crystal  symmetry  case  method  remark  Al 2p BE shift vs. pristine crystal [eV]
AlN  -  B–C defect pair (B_{Al}–C_{N}), charge -1, atom: Al with 3 N at 1.90 to 1.93 Å and 1 C at 1.94 Å, 1.9 Å from the defect  HSE06 ΔSCF on r²SCAN geometries  such values missed their lab check, which had only other elements  -1.18
alpha-Al2O3  R-3c  Hf–H defect pair (Hf_{Al}–H_{i}), charge 0, atom: Al with 1 H at 1.77 Å and 6 O at 1.88 to 2.06 Å, 1.8 Å from the defect  HSE06 ΔSCF on r²SCAN geometries  such values missed their lab check, which had only other elements  0.14